Crystal	Case	Theory	Calculated band gap [eV]
3R-CuInO<sub>2</sub>	(11-20) surface plane, d<sub>slab</sub> = 6.7 Å	r²SCAN	0.55